First-principles data

Compound & Symmetry & System & Functional & Work function [eV] \\
\hline
Cs2TlMnCl6 & Fm-3m & (110) surface, 11.2 Å film & DFT (r2SCAN) & 5.6 \\
VMo6 & R-3m & (10-11) surface, 7.5 Å film & DFT-LDA & 4.5 \\